When ZnCuAgGeSe$_{4}$ [I-4] is calculated with r²SCAN+rVV10, the computed energy band gap is 0.37 eV.